4H-silicon carbide (space group P63mc), H_i–H_i pair, energetically preferred configuration in each charge state by DFT-r2SCAN (remark: not checked against measurements) -> relaxation volume (charge 0) 4.6 Å³, slope of the formation energy with tensile biaxial strain in the (001) plane (charge 0) -132 meV/%, slope of the formation energy with tensile strain under uniaxial stress along [100] (charge 0) -53 meV/%
monoclinic zirconia, Sn_Zr defect, energetically preferred configuration in each charge state by DD-r²SCAN (remark: not checked against measurements) -> relaxation volume (charge +1, Fermi level at the valence band top) 0.3 Å³, relaxation volume (charge +1, Fermi level at the conduction band bottom) 0.6 Å³
alpha-quartz silica (space group P3221), Zr_Si defect, energetically preferred configuration in each charge state by DFT-HSE06 (remark: not checked against measurements) -> relaxation volume (charge 0) 23.8 Å³, slope of the formation energy with tensile biaxial strain in the (001) plane (charge 0) -89 meV/%, slope of the formation energy with tensile strain under uniaxial stress along [100] (charge 0, minimum over orientations) -70 meV/%, slope of the formation energy with tensile strain under uniaxial stress along [100] (charge 0, maximum over orientations) 12 meV/%
α-Al2O3 (space group R-3c), N on O's site next to a vacancy of O, in the lowest form on its migration path by DFT-HSE06 (remark: a rival form or path lies close; not checked against measurements) -> relaxation volume (charge -1, Fermi level at the valence band top) 1.8 Å³, relaxation volume (charge -1, Fermi level at the conduction band bottom) -6.5 Å³
wurtzite aluminum nitride (space group P63mc), H_i–Zn_Al pair, energetically preferred configuration in each charge state by DFT-HSE06 (remark: the pair may not be bound; not checked against measurements) -> relaxation volume (charge -2, Fermi level at the valence band top) 8.6 Å³, relaxation volume (charge -2, Fermi level at the conduction band bottom) -5.4 Å³, slope of the formation energy with tensile biaxial strain in the (001) plane (charge -2, Fermi level at the valence band top) -325 meV/%, slope of the formation energy with tensile strain under uniaxial stress along [100] (charge -2, Fermi level at the valence band top, minimum over orientations) -117 meV/%, slope of the formation energy with tensile strain under uniaxial stress along [100] (charge -2, Fermi level at the valence band top, maximum over orientations) -114 meV/%
monoclinic IGZO (InGaZnO4) (space group P2/m), Li_Zn–Li_Zn pair, cation-ordered structure, lowest-energy configuration for each charge state by DD-r²SCAN (remark: the pair may not be bound; not checked against measurements) -> relaxation volume (charge -2, Fermi level at the valence band top) -5.8 Å³, relaxation volume (charge -2, Fermi level at the conduction band bottom) -13.2 Å³, slope of the formation energy with tensile biaxial strain in the (001) plane (charge -2, Fermi level at the valence band top) -110 meV/%, slope of the formation energy with tensile strain under uniaxial stress along [100] (charge -2, Fermi level at the valence band top) -21 meV/%
diamond cubic Si (space group Fd-3m), Bi on Si's site, in its lowest form at each charge by DFT-r2SCAN -> relaxation volume (charge +1, Fermi level at the valence band top) 15.8 Å³, relaxation volume (charge +1, Fermi level at the conduction band bottom) 13.0 Å³, slope of the formation energy with tensile biaxial strain in the (001) plane (charge +1, Fermi level at the valence band top) -121 meV/%, slope of the formation energy with tensile strain under uniaxial stress along [110] (charge +1, Fermi level at the valence band top) -57 meV/%
monoclinic hafnium oxide (space group P21/c), Cd_Hf defect, energetically preferred configuration in each charge state by DD-r²SCAN (remark: not checked against measurements) -> relaxation volume (charge 0) 7.6 Å³, slope of the formation energy with tensile biaxial strain in the (001) plane (charge 0) -179 meV/%, slope of the formation energy with tensile strain under uniaxial stress along [100] (charge 0) -87 meV/%